First-principles data

| compound | symmetry | system | measured | functional | result |
|---|---|---|---|---|---|
| tetragonal Ba$_2$V$_2$O$_5$ | P4/mmm | - | - | r2SCAN | largest atom-resolved magnetic moment 1.27 μ_B; μ$_{0M}$ 0.00 T; spin polarization ratio at the Fermi energy (absolute value) 0.00 %; energy change from FM to the most stable non-FM ordering -39 meV per magnetic atom |
| 4H-SiC | - | temperature: 300, grain: 20 | thermal conductivity 471 W/(m K) (4H, single crystal, in the basal plane, 300 K, semi-insulating) | r2SCAN | largest principal value of the r2SCAN BTE lattice thermal conductivity tensor at 300 K 429.51 W m⁻¹ K⁻¹; κ$_L$ (avg., isotopically pure, 300 K, r2SCAN-BTE) 451.39 W m⁻¹ K⁻¹; fractional four-phonon contribution to the inverse lifetime of heat-carrying phonons at 300 K from Boltzmann transport theory at the r2SCAN level 1.1 %; phonon MFP at 50% of cumulative κ$_L$ at 300 K from the Boltzmann transport equation with r2SCAN 729.6 nm; BTE-calculated LTC along the a axis at 300 K using r2SCAN 429.51 W m⁻¹ K⁻¹; lattice contribution to the thermal conductivity along b at 300 K (Boltzmann transport, r2SCAN meta-GGA) 429.51 W m⁻¹ K⁻¹ |